Simulation summary

r²SCAN ΔSCF on r²SCAN+rVV10 geometries gives a C atom (in CH3; bonded to 3 H, and to O of the surface) of reacted CH2 (turned into CH3 (with H from the slab, on O)) on amorphous SiO₂ with 4.1 OH groups/nm² (adsorbed at an areal density of 0.69/nm²) (remark: not checked against measurements; one small patch, and a learned potential made the glass; the surface is metastable, as it has a lower form; other products may be lower) a XPS chemical shift of C 1s vs. C bonded to 4 H in CH₄(g) of 1.62 eV, an initial-state C 1s chemical shift referenced to C bonded to 4 H atoms in the free CH₄ molecule of 2.66 eV and a screening term in ΔE_B(C 1s) relative to C bound to 4 H in CH₄(g) of -1.04 eV. r²SCAN ΔSCF on r²SCAN+rVV10 geometries gives a C atom (in C6H18N3Zr; bonded to 3 H and N; one of 6 alike) of reacted Zr(NMe2)4 (split into C6H18N3Zr (on Hf and O) and C2H7N (with H from the slab, with no bond to the surface)) on (1̄11)-oriented monoclinic HfO₂ after surface hydroxylation (2.3 × 10¹⁴ terminal and 2.3 × 10¹⁴ bridging OH groups/cm²) (adsorbed at an areal density of 0.76/nm²) (remark: not checked against measurements; other products may be lower) a core-level shift (CLS) of C 1s relative to C with 3 H and one N as bonded neighbours in the isolated Zr(NMe2)4 molecule of -0.09 eV, an initial-state effect on the C 1s XPS shift from C bound to 3 H and N in the free Zr(NMe2)4 molecule of 0.74 eV and a final-state (screening) part of the C 1s shift (relative to C bonded to 3 H and N in gaseous Zr(NMe2)4) of -0.83 eV.